Simulation summary

Task: estimate the LAK on r2SCAN geometries result for a Zn atom (bonded to 4 O; 3.42 Å from the defect) at interstitial H (charge +1; as a hydroxyl; nearest metals Zn at 2.6 Å, In at 2.7 Å, In at 2.8 Å, Ga at 3.2 Å and Ga at 3.2 Å) in low-density non-crystalline InGaZnO4 (mass density 5.53 g/cm³) (remark: such values missed their lab check; a learned potential made the glass; includes a lasting rearrangement of the glass).
Answer: zinc-67 quadrupolar coupling C_Q 39.6 MHz

Task: estimate the r2SCAN result for Re on Al's site in wurtzite AlN (P63mc) (charge 0) (remark: such values missed their lab check, which had only other elements).
Answer: initial-state Al 2p BE shift vs. the perfect crystal (avg. of 3 atoms, 2.8 Å from defect center) 0.02 eV, initial-state Al 2p BE shift vs. the perfect crystal (avg. of 6 atoms, 3.2 Å from defect center) -0.02 eV, Al 2p XPS binding energy shift from the pristine host (initial-state approximation, one atom 3.4 Å away from the defect center) -0.07 eV and Al 2p XPS binding energy shift from the pristine host (initial-state approximation, one atom 4.5 Å away from the defect center) 0.33 eV

Q: What does ωB97X-D3(BJ) give for gaseous Cu(CH3CH(CH3)O)?
A: The electric dipole moment is 3.99 D.

Q: What does rev-vdW-DF2 give for BCl on Mo(111) (remark: some starts fell apart, so it may be short-lived)?
A: The minimum bond length from adsorbed-species boron to surface molybdenum is 2.22 Å, the minimum bond length from adsorbed-species chlorine to surface molybdenum is 2.60 Å and the adsorbate B–Cl bond length is 1.89 Å.

Task: estimate the ωB97M-V//ωB97X-D3(BJ) result for the gas-phase dissociative ionization e⁻ + SnMe3Et → SnMe2Et⁺ + CH3 + 2 e⁻ (remark: not checked against measurements).
Answer: thermochemical threshold at 0 K 9.22 eV

Q: What does scalar-relativistic LDA give for a free pair of neutral carbon and mercury atoms (lowest electronic state found, relative to the separate atoms) (remark: not checked against measurements)?
A: The interatomic potential energy U(r) at r = 0.2 Å is 7566.0 eV, the interatomic potential energy U(r) at r = 0.25 Å is 4680.5 eV, the interatomic potential energy U(r) at r = 0.3 Å is 3067.0 eV, the interatomic potential energy U(r) at r = 0.35 Å is 2072.1 eV, the interatomic potential energy U(r) at r = 0.4 Å is 1445.5 eV and the interatomic potential energy U(r) at r = 0.45 Å is 1040.7 eV.

Q: What does r2SCAN on PBEsol geometries give for randomly placed H atoms on N sites in titanium nitride TiN (Fm-3m) (2.9 per 100 lattice sites, or 6% of the N sites)?
A: The approximate Ti share of the projected DOS at the Fermi level is 90 %, the approximate N share of the projected DOS at the Fermi level is 10 % and the approximate H share of the projected DOS at the Fermi level is 0.0 %.

Measurements on AuCu3 (Pm-3m) find a = 3.75 Å (L1_2).
Task: estimate the PBEsol result for L12 AuCu3.
Answer: length of lattice vector a 3.713 Å